Computed values

Q: What does DD-RSH-CAM give for interstitial Ni in cubic SrTiO3 [Pm-3m] (remark: a lower state may be missing; a further charge may be stable; this method missed its lab check)?
A: The maximum stable charge state, q_max is 4 e and the minimum stable charge q_min is 0.00 e.

Q: What does r²SCAN with HSE06 band edges give for a Ce_Hf center in o-HfO2 [Pca2_1, orthorhombic] (remark: a further charge may be stable; not checked against measurements)?
A: The maximum stable charge state, q_max is 0.00 e.

Task: estimate the DFT-HSE06 result for Li on Zr's site in monoclinic ZrO2 [P21/c] (remark: a further charge may be stable).
Answer: maximum stable charge state, q_max 1 e and minimum stable charge q_min -3 e

Q: What does r²SCAN with HSE06 band edges give for a Si_B center in zinc-blende BP [F-43m, cubic] (remark: a further charge may be stable; this method missed its lab check)?
A: The maximum stable charge state, q_max is 1 e and the minimum stable charge q_min is 0.00 e.

Q: What does DFT-HSE06 give for Cl on F's site in CaF2 [Fm-3m] (remark: a further charge may be stable; the carriers may be the host's own; a charge may not be stable)?
A: The maximum stable charge state, q_max is 4 e.

Q: What does DFT-HSE06 give for a Fe_i center in GaAl7N8 [Cm, monoclinic] (atomically ordered alloy) (remark: a lower state may be missing; a charge may not be stable; a further charge may be stable; this method missed its lab check)?
A: The maximum stable charge state, q_max is 3 e and the minimum stable charge q_min is -2 e.

Task: estimate the r²SCAN with HSE06 band edges result for a C_i center in zinc-blende GeSi (remark: a lower state may be missing).
Answer: maximum stable charge state, q_max 1 e and minimum stable charge q_min -1 e

Task: estimate the DD-RSH-CAM result for a Cu_i center in 2H-MoSe2 (remark: a lower state may be missing; this method missed its lab check).
Answer: maximum stable charge state, q_max 1 e and minimum stable charge q_min 0.00 e

Q: What does DFT-HSE06 give for a Ge_Sb center in tellurantimony (Sb2Te3) (remark: this method missed its lab check)?
A: The maximum stable charge state, q_max is 0.00 e and the minimum stable charge q_min is -1 e.

Q: What does r²SCAN with HSE06 band edges give for vanadium (V, which isn't a vacancy) on Ga's site in wurtzite GaN [P63mc] (remark: a further charge may be stable; this method missed its lab check)?
A: The maximum stable charge state, q_max is 2 e and the minimum stable charge q_min is 0.00 e.

Task: estimate the DD-RSH-CAM result for a C_Ga center in zinc-blende GaAs (remark: this method missed its lab check).
Answer: maximum stable charge state, q_max 1 e and minimum stable charge q_min -1 e

Q: What does DFT-HSE06 give for a Sn_As center in c-BAs (remark: a further charge may be stable; not checked against measurements)?
A: The maximum stable charge state, q_max is 0.00 e and the minimum stable charge q_min is -1 e.

Q: What does DFT-HSE06 give for a Cu_Si center in diamond cubic Si (remark: this method missed its lab check)?
A: The maximum stable charge state, q_max is 1 e.

Q: What does DFT-HSE06 give for a B_O center in corundum (Al2O3)?
A: The maximum stable charge state, q_max is 5 e and the minimum stable charge q_min is -3 e.

Q: What does r²SCAN with HSE06 band edges give for a K_Si center in zinc-blende SiC?
A: The maximum stable charge state, q_max is 1 e and the minimum stable charge q_min is -1 e.

Q: What does DD-RSH-CAM give for a Li_i center in tetragonal rutile SnO2 (remark: a lower state may be missing; this method missed its lab check)?
A: The maximum stable charge state, q_max is 1 e and the minimum stable charge q_min is 0.00 e.